rev-vdW-DF2 with HSE06 band edges run on GaP, interstitial Au, with the pure elements as reservoirs (remark: a lower state may be missing; not checked against measurements) finished: energy of defect formation with the Fermi level at the gap centre = 3.18 eV, equilibrium charge state for a mid-gap Fermi level = 1 e
ωB97X-D3(BJ) run on gas-phase silylation Ni(CH2CHCH2)Cp + Si2Cl6 → Ni(SiCl3)Cp + SiCl3CH2CHCH2 (remark: a ground state's spin is unsure) finished: ΔS_r(T = 298 K, P = 1 bar) = 58.7 J/(mol K), ZPE correction to ΔH_rxn = -1.5 kJ mol⁻¹
HSE06-D3//r2SCAN+rVV10 run on SiMe2(NMe2)2 adsorbed on amorphous Al2O3 with 7.2 F per nm², coverage 0.90 per nm², intact (remark: not checked against measurements; one small patch, and a learned potential made the glass; the surface is metastable, as it has a lower form) finished: electronic adsorption energy ΔE_ads, exothermic negative = -1.97 eV
HSE06 on r2SCAN geometries run on amorphous In-Zn-O with In:Zn = 1:3, O atom (bonded to 2 In and 2 Zn; 2.58 Å from the defect) at an O vacancy holding one H (charge -1; as H on metal; the missing O was bonded to 2 In and 2 Zn; nearest metals Zn at 1.9 Å, In at 1.9 Å, Zn at 2.1 Å, In at 2.4 Å and Zn at 2.7 Å) (remark: such values missed their lab check; a learned potential made the glass; it may ionize in a larger cell; metals trap two of the electrons, and in HSE06 such forms are almost never as stable as charge +1) finished: oxygen-17 quadrupolar coupling C_Q = 3.75 MHz
r2SCAN+rVV10 run on a single Cr adatom on Cu(110) finished: closest Cu separation at the energetically most favourable adsorption site = 2.54 Å, z_ad − z_top(clean) at the lowest-energy site = 1.37 Å, QTAIM (Bader) charge at the minimum-energy site = 0.54 e, unsigned Hirshfeld spin moment of the adatom in its ground-state adsorption site = 4.41 μ_B
rev-vdW-DF2 run on the reaction CH3CHCH* → CH2CHCH* + H* on Si-terminated Mo5Si3(110) (remark: not checked against measurements) finished: ΔE of reaction with adsorbates at infinite separation = -0.06 eV
optB88-vdW//rev-vdW-DF2 run on reaction MoCp2Cl2(g) + 2 Al(CH3)3(g) → Mo(s) + 2 Al(CH3)2Cl(g) + 2 CpH(g) + 1/2 CH3CCH(g) + 1/2 CH4(g) (remark: this method missed its lab check, putting depositions too far uphill) finished: reaction energy (electronic) = -0.07 eV, ΔG_rxn (200 °C, each gas at 1 bar) = -1.69 eV, ΔG_rxn (300 °C, each gas at 1 bar) = -2.01 eV, ΔG_rxn (400 °C, each gas at 1 bar) = -2.31 eV
r2SCAN with semicore states run on glassy In2O3, O atom (bonded to 4 In at 2.09 to 2.27 Å) (the lower in coupling of 2 such), defect-free, quenched sample 7 (remark: such values missed their lab check; a learned potential made the glass) finished: oxygen-17 quadrupolar coupling C_Q = -1.88 MHz
RPBE//rev-vdW-DF2 run on conversion of adsorbed H2O and adsorbed fluorine into adsorbed HF and adsorbed OH on Ir(100) (remark: a lower minimum lies just before the saddle; the top lies below the separated reactants or products) finished: activation barrier from reactants adsorbed at infinite separation = -0.05 eV
harmonic transition-state theory on rev-vdW-DF2 run on reaction CH3* → CH2* + H* on Si-terminated TaSi2(10-12) precovered with 7.9 CH3 per nm², 1.53 nm² cell (remark: this method missed its lab check on clean surfaces' barriers; the surface itself rearranges; the layer rearranges into a higher form than its reference, and a lower one may exist; the layer has a lower arrangement that the search missed) finished: log10 k_fwd (s⁻¹) at 200 °C = 7.6, log10 k_fwd (s⁻¹) at 300 °C = 8.5, log10 k_fwd (s⁻¹) at 400 °C = 9.1
r²SCAN run on amorphous In-Ga-O with In:Ga = 1:5, In atom (bonded to 5 O and 1 H; to 5 O without the defect; 2.01 Å from the defect) at an O vacancy holding one H (charge -1; as H on metal; the missing O was bonded to 1 In and 2 Ga; nearest metals Ga at 1.6 Å, In at 1.7 Å, Ga at 2.2 Å, Ga at 3.3 Å and In at 3.4 Å) (remark: not checked against measurements; a learned potential made the glass; metals trap two of the electrons, and in HSE06 such forms are almost never as stable as charge +1; includes a lasting rearrangement of the glass; without the cell's charged background, about 0.2 eV higher per unit of positive charge; with the core hole its sign may differ) finished: initial-state chemical shift of the In 1s binding energy from its mean in the defect-free film = 0.05 eV, initial-state contribution to the In 1s binding energy shift, referenced to the same atom with no defect present = -0.36 eV
RPBE on r2SCAN geometries run on IrO2 (P42/mnm), Au on Ir's site, rich limits set by the pure elements or spontaneous vacancies, ignoring other compounds (remark: not checked against measurements) finished: Au impurity formation energy in the Ir-rich limit, referenced to bulk Au = 3.21 eV, Au impurity formation energy in the O-rich limit, referenced to bulk Au = 1.38 eV
PBEsol on rescaled r2SCAN geometries run on Ru2Al3 (I4/mmm), Br trapped at a vacancy of Ru (remark: not checked against measurements; the small cell strains the interstitial, raising its energy) finished: log10 of the vacancy concentration per host atom required to trap 50% of the Br at 100 °C = -61.6, log10 of the vacancy concentration per host atom required to trap 50% of the Br at 400 °C = -34.4, log10 of the vacancy concentration per host atom required to trap 50% of the Br at 800 °C = -21.8
HSE06 run on an O vacancy with added S near the interface of amorphous HfO2 on amorphous Al2O3, 0.1 Å into the amorphous Al2O3 from interface 1 (remark: one site in one model; the passivant doesn't stay bonded at the defect; its depth differs with its charge) finished: net spin moment, q = +6 = 0.00 μ_B, S–O bond length, the shortest bond of the S atom, in charge state +6 = 1.490 Å, IAO atomic charge of S for the defect in charge state +6 = 1.70 e
r²SCAN run on wurtzite BeO (P63mc), interstitial N, in the lowest form on its migration path (remark: not checked against measurements) finished: defect relaxation volume in charge state -1 at E_F = E_VBM = 14.9 Å3, relaxation volume in charge state -1 with the Fermi level at the conduction band minimum = 7.0 Å3
rev-vdW-DF2 run on ring-opening reaction of cyclo[CCCHCHCH]* to adsorbed CCHCHCHC over Rh(100) (remark: this method missed its lab check) finished: forward barrier E_a,fwd, referenced to the adsorbed reactant = 0.91 eV
r2SCAN molecular dynamics run on AlAs (No. 216), As primary knock-on atom (PKA), bonded to 4 Al, 144-atom cell at 0 K, kicked about 3° off [111], 68° from pointing at a bonded neighbour, on a line that passes 2.1 Å from the Al atom 4.2 Å ahead, one trajectory after a recoil of 14.3 eV finished: final number of aluminum vacancies (V_Al) = 0.00, final number of arsenic vacancies (V_As) = 0.00, number of displaced atoms remaining (interstitial, off-site or antisite) = 2, number of atoms relocated to another lattice site of their own species = 1, final PKA distance d_final from its starting site = 4.1 Å
r²SCAN run on Ag3Sn (No. 59), D0a structure, axes b < c < a, in shear on (010) along [100], other stresses relaxed finished: Cauchy shear stress at 1.4% shear strain = 0.45 GPa, Cauchy shear stress at 3.5% shear strain = 1.10 GPa, Cauchy shear stress at 7% shear strain = 2.07 GPa, Cauchy shear stress at 8.8% shear strain = 2.40 GPa, Cauchy shear stress at 9.6% shear strain = 2.53 GPa, Cauchy shear stress at 10.5% shear strain = 2.60 GPa
B3LYP-D4/C-PCM run on Sn-O bond breaking by HF(aq) plus H3O⁺(aq) in SnO2 modeled as a Sn(OH)F2-OSn(OH)3 cluster, 3 further explicit waters, etchant at 1 mol/L, its parts already together, a path on which the metal first binds the new group (remark: this method missed its lab check; the metal has fewer neighbors than in many solids, so may react far more easily than its film; the metal may hold too few waters; ωB97M-V's barriers on metals are below measured ones; forms with a further bridge, which can be much lower, were left out) finished: free energy rise between the two structures that determine the ωB97M-V barrier (25 °C) = 80.0 kJ mol⁻¹
PBEsol run on (Sr, Ta)-codoped t-HfO2 (P42/nmc) with dopants on 3.12% and 6.25% of cation sites, respectively, stress-free, one quasi-random Hf29Ta2SrO64 cell (remark: the same calculation in r2SCAN+rVV10 missed its lab check; the tetragonal cell is distorted, and is tetragonal only on average) finished: energy above the polar orthorhombic phase (Pca2_1) = 44.6 meV per formula unit
transition-state theory on HSE06-D3(BJ)//r2SCAN+rVV10 run on hydroxylated monoclinic HfO2(001), with 7.6 bridging OH per nm², reaction O-AlMe2* + H2O → O-AlMe(OH)* + CH4 (co-reactant's ligand exchange; following O-H* + AlMe3 → O-AlMe2* + CH4; the grafted Al is bonded to two O and one OH of the surface), 1.06 nm² cell (remark: r2SCAN+rVV10 missed its lab check on barriers; the barrier may be largely the molecule's release from another site) finished: log10 of the first-order rate constant in s⁻¹ for barrier crossing from the adsorbed state at 400 °C = 5.1
rev-vdW-DF2 run on the transition state for diffusion of F into the Si/Ti-terminated C54-TiSi2(131) surface, axes a < b < c, the most weakly bound atom of an adsorbed layer of 9.5 F atoms/nm² (7 per cell), with the others left on the surface, between its most stable site up to 2.15 Å deep and that 2.15 to 4.3 Å deep (remark: rough, as the saddle is mainly a motion of other atoms; the saddle leads to a state with a displaced host atom) finished: lower transverse-mode frequency of fluorine in the rigid-lattice approximation = 276 1/cm, higher of the two F vibrational frequencies perpendicular to the path (host atoms fixed) = 284 1/cm
r²SCAN run on TiSi (No. 62), S hopping between interstitial positions, at the highest saddle for diffusion in three dimensions, S next to 2 Si and 3 Ti finished: net Bader charge of sulfur = -1.66 e, sulfur atomic volume V from Bader partitioning = 17.4 Å3
one-shot HSE06 on r2SCAN+rVV10 orbitals and geometries run on T-phase (P42/nmc) Hf0.5Zr0.5O2 (101) film with 6 layers of metal ions and vacuum on both sides, indexed on a 3.6 × 3.6 × 5.2 Å cell, Hf and Zr in alternate planes, 1×2 cell, bare, doped with 2 Y for Hf and 1 O vacancy per 90 Å² cell, dopants in the outermost cation layer at the face with the lower vacuum level before doping (remark: the same calculation in r2SCAN+rVV10 missed its lab check; the doped film is only metastable) finished: dopant segregation energy E_seg referenced to the film's middle layers (negative when segregation is favoured) = -0.770 eV per Y